First-principles data

vacancy-ordered double perovskite Cs2PtCl6 in Fm-3m, +1.6% uniaxial strain along [110] by DFT (LDA) => average electronic part of the relative permittivity 3.272, direction-averaged n(0) 1.809 [observed: unstrained Cs2PtCl6 (cubic I1_1, Fm-3m): refractive index 1.757 (at 589 nm)]
B4P3As in I-42m, -2% uniaxial strain along [001] by EV93 (remark: doubtful) => average electronic part of the relative permittivity 9.268, direction-averaged n(0) 3.044
PbFCl-type lanthanum sulfofluoride, under biaxial strain of -0.5% in the (001) plane by DFT-PBEsol (remark: doubtful) => average electronic part of the relative permittivity 5.821, direction-averaged n(0) 2.413 [observed: unstrained LaSF (P4/nmm): refractive index 2.06 (at 589 nm, middle principal value)]
anti-CdCl2-type dicesium oxide in R-3m, under biaxial strain of +3% in the (0001) plane by DFT (LDA) => average electronic part of the relative permittivity 4.621, direction-averaged n(0) 2.150, lowest zone-centre optic mode frequency (negative when imaginary) 54.21 cm⁻¹
monoclinic NaBiZr₂O₆ in C2/m by DFT-PBEsol => average electronic part of the relative permittivity 4.229, direction-averaged n(0) 2.057
CsZnP in P-6m2 by DFT-PBEsol (remark: doubtful) => average electronic part of the relative permittivity 8.588, direction-averaged n(0) 2.930
cubic Na₃VTe₄ in P-43m by DFT-PBEsol (remark: doubtful) => average electronic part of the relative permittivity 3.055, direction-averaged n(0) 1.748
cubic Na3SbSe4 in I-43m, at 6 GPa by DFT-PBEsol (remark: doubtful) => average electronic part of the relative permittivity 8.574, direction-averaged n(0) 2.928
trigonal Ga₄AlBP₆ in P3m1 by DFT-PBEsol (remark: doubtful) => average electronic part of the relative permittivity 10.36, direction-averaged n(0) 3.218
rhombohedral Li₆MoO₆ in R-3 by DFT (LDA) => average electronic part of the relative permittivity 3.949, direction-averaged n(0) 1.987, optical anisotropy Δn (n_e − n_o) -0.026
orthorhombic GaAlPAs in Pmm2, (100) plane strained biaxially by +2.25%, remaining dimensions unchanged by DFT-PBEsol (remark: doubtful) => average electronic part of the relative permittivity 10.89, direction-averaged n(0) 3.300
hexagonal RbScTe₂ in P6₃/mmc by DFT-PBEsol (remark: doubtful) => average electronic part of the relative permittivity 8.480, direction-averaged n(0) 2.912